Computed values

| formula | symmetry | theory | remark | ΔE_mix vs. R-3m Zr2VCo3 and R-3m Zr2VCu3 [meV atom⁻¹] |
|---|---|---|---|---|
| monoclinic Zr2VCo2Cu | C2/m, monoclinic | LAK | doubtful: it includes the strain energy of another functional's geometry | 55.13 |